RPBE on rescaled r²SCAN geometries gives B at a vacancy trap on the Al sublattice of OsAl in Pm-3m, no. 221 (remark: not checked against measurements; the lone vacancy reconstructs, with one Os atom moved from its own site to a site of Al) a log10 of the vacancy-to-host-atom ratio at which half of the boron is trapped at 100 °C of -25.9, a log10 of the vacancy-to-host-atom ratio at which half of the boron is trapped at 400 °C of -14.5 and a log10 of the vacancy-to-host-atom ratio at which half of the boron is trapped at 800 °C of -9.2. r²SCAN+rVV10 gives the reaction W(CO)6 → W(CO)5* + CO at a full inhibitor layer of (dimethylamino)trimethylsilane (bound by SiMe3(NMe2) + H* → SiC3H9* + C2H7N; 2.8 per nm²) on amorphous SiO2 with 4.1×10¹⁴ OH/cm² (in-plane cell area 1.45 nm²) (remark: not checked against measurements; one patch of a glass that a learned potential made; the slab has a lower form) a ΔE, separated reactants → adsorbed products of 1.21 eV and an energy of the separated products relative to the separated reactants of 1.31 eV.